When a C atom (in C12H31N4W; bonded to 3 H and C; one of 6 alike) of reacted W(NtBu)2(NMe2)2 (turned into C12H31N4W (with H from the slab, on O)) on α-quartz SiO2(0001) with 9.7 geminal silanols per nm² (coverage 0.70 per nm²) is calculated with r2SCAN on r2SCAN+rVV10 geometries (remark: other products may be lower), the net Bader charge of the carbon atom in the ground state is 0.00 e, the atoms-in-molecules (AIM) charge on C with the core vacancy present and its charge counted is -1.08 e, the increase in the adsorbate's Bader electron population with the core hole (an overestimate of the charge transfer) is 0.08 and the highest minus lowest initial-state C 1s core-level shift (CLS) among like atoms is 0.25 eV.